compound, symmetry, system, theory, remark, result
trigonal Hf₈C₃As₂N₃, P3̄m1, -, r2SCAN meta-GGA, -, density of states N(E) averaged over approximately E_F ± 0.4 eV 0.231 states/eV per atom
monoclinic Sr₃Au₄Cu₂, C2/m, -, DFT (PBEsol), -, bulk modulus B_0 59 GPa
hexagonal caesium lithium molybdate (CsLiMoO₄), P6₃, -, DFT (PBEsol), doubtful, electron band mass 5.59 mₑ
monoclinic Si₆CGe₅, Pm, "neutral native C interstitial, 24-atom supercell, referenced to the pure elements", HSE06 hybrid DFT, doubtful: it includes the strain energy of another functional's geometry, ΔE_f 1.03 eV
(101̄0)-oriented hexagonal MgNi surface, P6₃/mmc, 12.9 Å thick, r2SCAN+rVV10, doubtful: it includes the strain energy of another functional's geometry, surface energy per unit area 1.71 J/m2
trigonal SrGeV₂O₈, P3̄, "neutral vanadium vacancy, 36 atoms per supercell", r2SCAN meta-GGA, -, net magnetic moment of the simulation cell (spin only) 1 Bohr magnetons; maximum site-projected spin moment 0.498 Bohr magnetons
monoclinic MnSb₄Se₇, C2/m, "I incorporated on the Se sublattice (next to 1 Mn and 3 Sb), 1 out of 21", DFT (PBEsol), "not the ground state; doubtful: the moment doesn't fit the electron count, so bands are partly filled on this k-mesh", net magnetic moment of the simulation cell (spin only) 14.51 Bohr magnetons; maximum site-projected spin moment 4.214 Bohr magnetons
Hf3GaN2, P63/mmc, -, DFT (PBEsol), -, density of states N(E) averaged over approximately E_F ± 0.4 eV 0.376 states/eV per atom